Simulation summary

Task: estimate the PBEsol+DMFT result for monoclinic ZrTaNb9 [Cm].
Answer: largest screened d-shell local moment in the paramagnetic phase 0.178 μ_B, maximum instantaneous local moment of a d shell 1.750 μ_B and quasiparticle mass enhancement factor m*/m_b 1.105

Q: What does PBEsol+DMFT give for monoclinic Cr2AgS4 [C2/m]?
A: The largest screened d-shell local moment in the paramagnetic phase is 2.782 μ_B and the maximum instantaneous local moment of a d shell is 3.097 μ_B.

Task: estimate the PBEsol+DMFT result for cubic TiMnRuAl (110) [F-43m] (8.4 Å film).
Answer: largest screened d-shell local moment in the paramagnetic phase 3.267 μ_B and maximum instantaneous local moment of a d shell 3.463 μ_B

Q: What does PBEsol+DMFT give for a neutral C vacancy in TiNb3CN3 [Pm-3m] (32-atom cell)?
A: The largest screened d-shell local moment in the paramagnetic phase is 0.098 μ_B and the maximum instantaneous local moment of a d shell is 1.631 μ_B.

Q: What does PBEsol+DMFT give for As_Fe in hcp Fe [P63/mmc] (1 in 36)?
A: The largest screened d-shell local moment in the paramagnetic phase is 1.728 μ_B and the maximum instantaneous local moment of a d shell is 2.392 μ_B.

Q: What does PBEsol+DMFT give for Cr3Rh4 [C2/m]?
A: The largest screened d-shell local moment in the paramagnetic phase is 0.692 μ_B and the maximum instantaneous local moment of a d shell is 2.216 μ_B.

Task: estimate the PBEsol+DMFT result for tetragonal Co2AlSi (110) [P4/mmm] (3.8 Å film).
Answer: largest screened d-shell local moment in the paramagnetic phase 0.468 μ_B, maximum instantaneous local moment of a d shell 1.405 μ_B and quasiparticle mass enhancement factor m*/m_b 1.865

Task: estimate the PBEsol+DMFT result for Cu_Ge in L12 Mn3Ge (1 in 8).
Answer: largest screened d-shell local moment in the paramagnetic phase 3.012 μ_B and maximum instantaneous local moment of a d shell 3.320 μ_B